## Pd6NiAu2Sn6 [P3m1], In_{Sn} center (site 4 of 6), 1 in 18
TM results
remark: doubtful: it includes the strain energy of another functional's geometry
ΔE_sub: 0.04 eV

## Zr2CoSi2(010) [C2/m], 5.8 Å film
HSE12s results
theoretical electronic band gap: 0.00 eV

## A15 Nb3Al, Ni_{Al} center, 1 in 8
r2SCAN results
ΔE_sub: 0.65 eV

## MgY3Pd4 [P4/mmm], neutral Pd_{Mg} center, 32-atom cell
PBEsol results
mean density of states in a window of roughly ±0.4 eV centred on EF: 0.512 states/eV per atom

## SrTiB4 [Cmmm]
PBEsol results
mean density of states in a window of roughly ±0.4 eV centred on EF: 0.323 states/eV per atom

## Pt8Ni [I4/mmm]
optB88-vdW results
remark: doubtful
magnetization M: 0.23 μB per atom

## La3Te2S(10-10) [P-3m1], 11.2 Å film
PBEsol results
theoretical electronic band gap: 0.00 eV

## MgZn5SSe5 [Cm], Ga_{Zn} center (site 1 of 5), 1 in 15
r2SCAN results
a: 17.54 Å
b-axis length: 4.023 Å
c lattice constant: 8.050 Å
mean distance between the dopant and its 4 nearest neighbours: 2.560 Å
relative variation of the volume per atom: 1.272 %

## Ta5W3 [Im-3m]
PET-MAD-S 1.6 (machine-learned potential) results
E_f: -0.06 eV per atom

## Ba2LaTaO6 [R-3], Sb substituting for Ta, 1 in 4
MS1 results
remark: doubtful: it includes the strain energy of another functional's geometry
ΔE_sub: 4.58 eV

## LiSrBi(100) [P4/nmm], 7.2 Å film
MVS results
E_vac − E_CBM: 1.73 eV

## Ca5Mg [P4/mmm], neutral O_{i} center, 24-atom cell, Ca-rich
LDA results
formation energy: -5.74 eV